First-principles data

Ta–O bond cleavage in TaO(OH)₂-OTaO(OH)₂ (a cluster model of Ta₂O₅) by F⁻ in aqueous solution, with 3 extra explicit water molecules and 1 M etchant, route where the new group first attaches to the metal | ωB97M-V/C-PCM//B3LYP-D4 (remark: this method missed its lab check; includes the metal's uptake of water; the metal may hold too few waters; forms with a further bridge, which can be much lower, were left out) | Gibbs energy of the reactant complex relative to the separated reactants (25 °C) -97.3 kJ/mol | Gibbs energy of the first transition state relative to the separated reactants (Ta-F forms, 25 °C) -80.0 kJ/mol | Gibbs energy of the intermediate relative to the separated reactants (with the bond whole and a new group other than water on the metal, 25 °C) -143.1 kJ/mol | Gibbs energy of the second transition state relative to the separated reactants (Ta-O breaks, 25 °C) -75.0 kJ/mol | Gibbs energy of the product complex relative to the separated reactants (25 °C) -122.9 kJ/mol
H₂PO₄⁻-mediated Si–O bond scission in the SiO₂ model cluster Si(OSiH₃)₂(OH)-OSiH₃ in water, 3 additional explicit water molecules, 1 M etchant, associative mechanism | ωB97M-V/SMD//B3LYP-D4 (remark: this method missed its lab check) | Gibbs energy of the reactant complex relative to the separated reactants (25 °C) 8.5 kJ/mol | Gibbs energy of the first transition state relative to the separated reactants (Si-O forms, 25 °C) 42.2 kJ/mol | Gibbs energy of the intermediate relative to the separated reactants (adduct, 25 °C) 33.9 kJ/mol | Gibbs energy of the second transition state relative to the separated reactants (Si-O breaks and H transfer, 25 °C) 58.1 kJ/mol | Gibbs energy of the product complex relative to the separated reactants (25 °C) 22.3 kJ/mol
reaction of the HF₂⁻ ion with Si(GeH₃)F₂-H (a cluster model of SiGe) in water that breaks the Si-H bond, 3 additional explicit water molecules, 1 M etchant, associative mechanism | LC-ωPBE-D3(BJ)/SMD//B3LYP-D4 (remark: this method missed its lab check) | Gibbs energy of the reactant complex relative to the separated reactants (25 °C) 29.7 kJ/mol | Gibbs energy of the first intermediate relative to the separated reactants (adduct, 25 °C) 4.4 kJ/mol | Gibbs energy of the second transition state relative to the separated reactants (Si-F forms and H transfer, 25 °C) 30.0 kJ/mol | Gibbs energy of the second intermediate relative to the separated reactants (adduct, 25 °C) 25.7 kJ/mol | Gibbs energy of the third transition state relative to the separated reactants (Si-H breaks and H transfer, 25 °C) 37.3 kJ/mol | Gibbs energy of the product complex relative to the separated reactants (25 °C) -103.7 kJ/mol
aqueous cleavage of the Zn-O bond of Zn(OH)(H2O)2-OZn(OH)(H2O)2 (a cluster model of an oxide of In, Ga, Zn or Sn, such as IGZO or ITO) by two HF, 3 extra explicit H2O, [preassociated etchant] = 1 M, via initial coordination of the entering group to the metal | ωB97M-V/C-PCM//B3LYP-D4 (remark: this method missed its lab check; includes the metal's uptake of water; the metal may hold too few waters; forms with a further bridge, which can be much lower, were left out) | Gibbs energy of the reactant complex relative to the separated reactants (25 °C) -64.1 kJ/mol | Gibbs energy of the first transition state relative to the separated reactants (Zn-F forms, 25 °C) -53.2 kJ/mol | Gibbs energy of the first intermediate relative to the separated reactants (with the bond whole and a new group other than water on the metal, 25 °C) -67.9 kJ/mol | Gibbs energy of the second transition state relative to the separated reactants (H transfer, 25 °C) -36.6 kJ/mol | Gibbs energy of the second intermediate relative to the separated reactants (with the bond whole and a new group other than water on the metal, 25 °C) -36.5 kJ/mol | Gibbs energy of the third transition state relative to the separated reactants (Zn-O breaks, 25 °C) -38.4 kJ/mol
aqueous cleavage of the Si-O bond of Si(CH(CH3)2)(OH)2-OSiH3 (a cluster model of a low-k film or a silane's monolayer) by HF2⁻, 3 additional explicit water molecules, 1 M etchant, associative mechanism | ωB97M-V/SMD//B3LYP-D4 (remark: this method missed its lab check) | Gibbs energy of the reactant complex relative to the separated reactants (25 °C) 16.1 kJ/mol | Gibbs energy of the first transition state relative to the separated reactants (Si-F forms, 25 °C) 62.4 kJ/mol | Gibbs energy of the intermediate relative to the separated reactants (adduct, 25 °C) 50.6 kJ/mol | Gibbs energy of the second transition state relative to the separated reactants (Si-O breaks and H transfer, 25 °C) 52.9 kJ/mol | Gibbs energy of the product complex relative to the separated reactants (25 °C) 17.1 kJ/mol
the aqueous cleavage of the Si-Ge bond of SiH2(GeH3)-GeH3 (a cluster model of SiGe) by two HF, 3 further explicit waters, etchant at 1 mol/L, its parts already together, direct path with no adduct | r²SCAN-D4/SMD//B3LYP-D4 (remark: this method missed its lab check) | Gibbs energy of the reactant complex relative to the separated reactants (25 °C) 28.7 kJ/mol | Gibbs energy of the transition state relative to the separated reactants (Si-F forms, Si-Ge breaks and 5 H transfers, 25 °C) 106.8 kJ/mol | Gibbs energy of the product complex relative to the separated reactants (25 °C) -20.5 kJ/mol
Si–C bond scission by water in the low-k SiOCH cluster model Si(OH)₂F–CH₃ under aqueous conditions, direct reaction in pure water with 3 more waters included explicitly, no intermediate adduct | ωB97M-V/C-PCM//B3LYP-D4 (remark: this method missed its lab check) | Gibbs energy of the reactant complex relative to the separated reactants (25 °C) 6.8 kJ/mol | Gibbs energy of the transition state relative to the separated reactants (Si-O forms, Si-C breaks and 3 H transfers, 25 °C) 190.6 kJ/mol | Gibbs energy of the product complex relative to the separated reactants (25 °C) -73.6 kJ/mol
the aqueous cleavage of the Ge-Si bond of Ge(OH)3-SiH3 (a cluster model of SiGe) by OH⁻, 3 further explicit waters, etchant at 1 mol/L, associative path | PBE0-D3(BJ)/SMD//B3LYP-D4 (remark: this method missed its lab check) | Gibbs energy of the reactant complex relative to the separated reactants (25 °C) 5.9 kJ/mol | Gibbs energy of the first transition state relative to the separated reactants (Ge-O forms, 25 °C) 29.1 kJ/mol | Gibbs energy of the first intermediate relative to the separated reactants (adduct, 25 °C) 17.8 kJ/mol | Gibbs energy of the second transition state relative to the separated reactants (Ge-Si breaks, 25 °C) 78.0 kJ/mol | Gibbs energy of the second intermediate relative to the separated reactants (with the bond broken and a new group on the center, 25 °C) 73.5 kJ/mol | Gibbs energy of the third transition state relative to the separated reactants (H transfer, 25 °C) 77.8 kJ/mol
Si–H bond breaking by F⁻ attack on Si(GeH₃)(SiH₃)(OH)-H in water (cluster model for SiGe), 3 additional explicit water molecules, 1 M etchant, associative mechanism | ωB97M-V/C-PCM//B3LYP-D4 (remark: this method missed its lab check) | Gibbs energy of the reactant complex relative to the separated reactants (25 °C) 22.1 kJ/mol | Gibbs energy of the first transition state relative to the separated reactants (Si-F forms, 25 °C) 32.0 kJ/mol | Gibbs energy of the first intermediate relative to the separated reactants (adduct, 25 °C) 16.0 kJ/mol | Gibbs energy of the second intermediate relative to the separated reactants (with the bond broken and a new group on the center, 25 °C) 72.5 kJ/mol | Gibbs energy of the third transition state relative to the separated reactants (2 H transfers, 25 °C) 75.1 kJ/mol | Gibbs energy of the product complex relative to the separated reactants (25 °C) -47.7 kJ/mol
reaction SiH(SiH₃)₂-SiH₃ + H₂F₃⁻ (Si-Si cleavage, aqueous, Si cluster model), 3 additional explicit water molecules, 1 M etchant, associative mechanism | PBE0-D3(BJ)/SMD//B3LYP-D4 (remark: this method missed its lab check) | Gibbs energy of the reactant complex relative to the separated reactants (25 °C) 32.4 kJ/mol | Gibbs energy of the first transition state relative to the separated reactants (Si-F forms and 3 H transfers, 25 °C) 78.7 kJ/mol | Gibbs energy of the intermediate relative to the separated reactants (adduct, 25 °C) 73.6 kJ/mol | Gibbs energy of the second transition state relative to the separated reactants (Si-Si breaks and 2 H transfers, 25 °C) 119.7 kJ/mol | Gibbs energy of the product complex relative to the separated reactants (25 °C) -11.4 kJ/mol
the aqueous cleavage of the Si-N bond of SiCl(OH)2-NHSiH3 (a cluster model of nitride with leftover Cl) by water (helped by H3PO4), 3 further explicit waters, etchant at 1 mol/L, associative path | ωB97M-V/SMD//B3LYP-D4 (remark: this method missed its lab check) | Gibbs energy of the reactant complex relative to the separated reactants (25 °C) 15.6 kJ/mol | Gibbs energy of the first transition state relative to the separated reactants (Si-O forms, 25 °C) 45.7 kJ/mol | Gibbs energy of the first intermediate relative to the separated reactants (adduct, 25 °C) 38.1 kJ/mol | Gibbs energy of the second transition state relative to the separated reactants (2 H transfers, 25 °C) 48.8 kJ/mol | Gibbs energy of the second intermediate relative to the separated reactants (adduct, 25 °C) -1.9 kJ/mol | Gibbs energy of the third transition state relative to the separated reactants (Si-N breaks, 25 °C) 16.8 kJ/mol
aqueous-phase H₂O₂ oxidation of the Si-H bond in SiH₂F-H, reactants plus 3 explicit H2O, etchant conc. 1 M, multistep oxidative route | ωB97M-V/SMD//B3LYP-D4 (remark: this method missed its lab check) | Gibbs energy of the reactant complex relative to the separated reactants (25 °C) 22.8 kJ/mol | Gibbs energy of the first intermediate relative to the separated reactants (adduct, 25 °C) 16.6 kJ/mol | Gibbs energy of the second transition state relative to the separated reactants (2 H transfers, 25 °C) 48.2 kJ/mol | Gibbs energy of the second intermediate relative to the separated reactants (adduct, 25 °C) 39.5 kJ/mol | Gibbs energy of the third transition state relative to the separated reactants (Si-O forms, H-O forms, Si-H breaks and O-O breaks, 25 °C) 101.3 kJ/mol | Gibbs energy of the product complex relative to the separated reactants (25 °C) -430.9 kJ/mol
ring opening of Si(OH)₂O(SiH₂O)₂, a cluster model of strained SiO₂, by OH⁻ in aqueous solution at the Si–O bond of Si(OH)₂-O, 3 additional explicit water molecules, 1 M etchant, associative mechanism | ωB97M-V/C-PCM//B3LYP-D4 (remark: this method missed its lab check) | Gibbs energy of the reactant complex relative to the separated reactants (25 °C) -21.3 kJ/mol | Gibbs energy of the first transition state relative to the separated reactants (Si-O forms and 2 H transfers, 25 °C) 33.6 kJ/mol | Gibbs energy of the intermediate relative to the separated reactants (adduct, 25 °C) -0.8 kJ/mol | Gibbs energy of the second transition state relative to the separated reactants (Si-O breaks, 25 °C) 9.8 kJ/mol | Gibbs energy of the product complex relative to the separated reactants (25 °C) -35.0 kJ/mol
HF₂⁻-mediated Si–O bond scission in the SiO₂ model cluster Si(OSiH₃)₃-OSiH₃ in water, 3 additional explicit water molecules, 1 M etchant, associative mechanism | ωB97M-V/SMD//B3LYP-D4 (remark: this method missed its lab check) | Gibbs energy of the reactant complex relative to the separated reactants (25 °C) 37.5 kJ/mol | Gibbs energy of the first transition state relative to the separated reactants (Si-F forms, 25 °C) 52.6 kJ/mol | Gibbs energy of the first intermediate relative to the separated reactants (adduct, 25 °C) 36.7 kJ/mol | Gibbs energy of the second intermediate relative to the separated reactants (adduct, 25 °C) 38.3 kJ/mol | Gibbs energy of the third transition state relative to the separated reactants (Si-O breaks, 25 °C) 54.1 kJ/mol | Gibbs energy of the product complex relative to the separated reactants (25 °C) 12.4 kJ/mol
Si-O bond breaking by H2O, with assistance from NH₃, in the water-solvated Si(OSiH₃)₂(OH)-OSiH₃ cluster model of SiO₂, 3 additional explicit water molecules, 1 M etchant, associative mechanism | r²SCAN-D4/SMD//B3LYP-D4 (remark: this method missed its lab check) | Gibbs energy of the reactant complex relative to the separated reactants (25 °C) 5.3 kJ/mol | Gibbs energy of the first transition state relative to the separated reactants (Si-O forms and H transfer, 25 °C) 45.6 kJ/mol | Gibbs energy of the intermediate relative to the separated reactants (adduct, 25 °C) 26.6 kJ/mol | Gibbs energy of the second transition state relative to the separated reactants (Si-O breaks, 25 °C) 48.8 kJ/mol | Gibbs energy of the product complex relative to the separated reactants (25 °C) 5.1 kJ/mol
aqueous cleavage of the Si-Si bond of Si(BH3⁻)(SiH3)(OH)-SiH3 (a cluster model of silicon with boron) by HF2⁻, 1 M etchant, +3 explicit H2O, direct reaction, no adduct formed | r²SCAN-D4/SMD//B3LYP-D4 (remark: this method missed its lab check; continuum solvation is poor at so high a charge) | Gibbs energy of the reactant complex relative to the separated reactants (25 °C) 17.6 kJ/mol | Gibbs energy of the first transition state relative to the separated reactants (Si-F forms and Si-Si breaks, 25 °C) 88.4 kJ/mol | Gibbs energy of the intermediate relative to the separated reactants (with the bond broken and a new group on the center, 25 °C) 57.0 kJ/mol | Gibbs energy of the second transition state relative to the separated reactants (3 H transfers, 25 °C) 50.0 kJ/mol | Gibbs energy of the product complex relative to the separated reactants (25 °C) -66.9 kJ/mol